{"formula": "Ga", "sg": "Cmce", "case": "a < c < b", "xc": "PBEsol + Boltzmann transport with electron-phonon scattering", "remark": "the same calculation in r2SCAN missed its lab check on Hall coefficients for a constant mean free path; so anisotropic that a polycrystal's value can lie far from the mean; may not be converged; the phonons aren't converged", "ordinary Hall coefficient R_0 at 295 K in a weak field parallel to a (negative for electron-like carriers) [×10⁻¹⁰ m³/C]": 1.56, "weak-field ordinary Hall coefficient at 295 K with the magnetic field along the b axis [×10⁻¹⁰ m³/C]": -0.869, "ordinary Hall coefficient R_0 in the low-field limit (T = 295 K, H ∥ c, negative for electrons) [×10⁻¹⁰ m³/C]": -0.684, "orientation-averaged normal Hall coefficient at 295 K (low field, negative for n-type conduction) [×10⁻¹⁰ m³/C]": 0.003}
{"formula": "amorphous In-Ga oxide (In:Ga = 1:1)", "case": "O atom (neighbours Ga at 1.90 Å (which has 4 O), Ga at 2.01 Å (5 O), Ga at 2.08 Å (6 O), In at 2.25 Å (6 O); 3.87 Å from the defect) at interstitial H (charge -1; as H on metal; nearest metals In at 1.9 Å, In at 2.3 Å, In at 2.7 Å, In at 3.2 Å and Ga at 3.4 Å)", "xc": "HSE06 ΔSCF on r²SCAN geometries", "remark": "not checked against measurements; a learned potential made the glass; usually not the lowest form at this charge; without the cell's charged background, about 0.2 eV higher per unit of positive charge", "E_B(O 1s) − ⟨E_B(O 1s, defect-free film)⟩ [eV]": 0.19}
{"formula": "the reaction NH2NH* → NH2N* + H* on Ni(111)", "xc": "RPBE//rev-vdW-DF2", "barrier height from the adsorbed reactant to the transition state [eV]": 1.07}
{"formula": "4H-SiC", "case": "substitutional Rh on the Si site, minimum-energy configuration at every charge state", "xc": "r2SCAN", "remark": "not checked against measurements", "relaxation volume (charge state +1, electron reservoir at the VBM) [Å³]": 4.5, "V_rel (q = +1, E_F = CBM) [Å³]": 4.8, "sensitivity of the defect formation energy to biaxial tensile strain in the (001) plane, charge state +1, electron chemical potential at the VBM [meV/%]": -146, "strain coefficient of the formation energy for uniaxial stress along [100], tension positive, charge state q = +1, E_F = VBM [meV/%]": -59}
{"formula": "amorphous InGaZnO4 at zero adsorbate coverage", "case": "etch step *GaF2 + HF(g) → *GaF2-F + H (on 1 O) (HF splitting its H-F bond; once the site has reacted with 2 HF), periodic surface cell, 1.16 nm² in area", "xc": "r²SCAN+rVV10", "remark": "not checked against measurements; one patch of a glass that a learned potential made", "reactant adsorption energy before reaction (negative means binding) [eV]": -0.56}
{"formula": "aqueous conversion of [InF3(H2O)4] (pentagonal bipyramidal, singlet) to [InF3(H2O)2] (trigonal bipyramidal, singlet)", "case": "balanced with H2O(l)", "xc": "r²SCAN-D4/SMD//B3LYP-D4 with no outer waters", "remark": "not checked against measurements", "ΔG° at 25 °C [kJ/mol]": 9.3}
{"formula": "polar orthorhombic (Pca21) Hf0.5Zr0.5O2 with Y on 6.25% of the cation sites and compensating vacancies on 1.56% of the O sites", "case": "(001) film at +2% biaxial strain, one quasi-random Hf15Zr15Y2O63 cell, uniform polarization reversal with the polar and spacer layers swapping roles", "xc": "r²SCAN+rVV10", "remark": "not checked against measurements; the path passes a structure below both polar states; probably an upper bound", "polarization switching barrier [meV per formula unit]": 19.8}
{"formula": "Si(001)-2×1 with all other surface sites capped by H", "case": "band of the Ge-H stretch of GeH bonded to Ge and two Si (one mode per cell) at the reacting site after the step H2O(g) → OH* + H* (at the two atoms of one dimer (bare Ge and bare Ge)), computational cell 2.4 nm² in area", "xc": "PBEsol", "remark": "the product may have lower forms", "harmonic frequency [cm-1]": 2012}
{"formula": "Al3Sc", "sg": "Pm-3m", "case": "Ti on Al's site", "xc": "PBEsol + defect scattering theory", "remark": "not checked against measurements; it's magnetic in only some functionals", "residual resistivity per atomic percent in the dilute limit [μΩ cm per at.%]": 23.0}
{"formula": "silanol-terminated SiO2 (α-cristobalite, (101) face) with 4.9 single ≡Si–OH sites per nm²", "case": "C atom (in C4H11N2, which has no bond to the surface; bonded to 3 H and C) of reacted N,N'-dimethylacetamidine (turned into C4H11N2 (with H from the slab, with no bond to the surface)), coverage = 0.61/nm2", "xc": "PBEsol ΔSCF on r²SCAN+rVV10 geometries", "remark": "not checked against measurements; other products may be lower", "core-level C 1s binding-energy shift (relative to C bonded to 3 H and C in gaseous HMe-amd) [eV]": 0.64}
{"formula": "Lu,Ta:HfO2, orthorhombic Pbcn, 6.25% Lu + 6.25% Ta on cation sites", "case": "zero pressure, one Hf28Lu2Ta2O64 SQS", "xc": "r²SCAN+rVV10", "remark": "not checked against measurements", "energy referenced to the polar Pca21 structure [meV per formula unit]": 60.6}
{"formula": "amorphous indium gallium zinc oxide with an atomic ratio of In:Ga:Zn = 1:3:6", "case": "O atom (bonded to 1 In, 1 Ga and 1 Zn; 3.11 Å from the defect) at an O vacancy holding one H (charge -1; as H on metal; the missing O was bonded to 1 In and 2 Zn; nearest metals Zn at 1.8 Å, In at 2.1 Å, Zn at 2.8 Å, Zn at 2.8 Å and Zn at 3.0 Å)", "xc": "r2SCAN", "remark": "such values missed their lab check; a learned potential made the glass; it may ionize in a larger cell; metals trap two of the electrons, and in HSE06 such forms are almost never as stable as charge +1", "¹⁷O quadrupolar coupling constant C_Q [MHz]": 5.25, "η_Q": 0.56}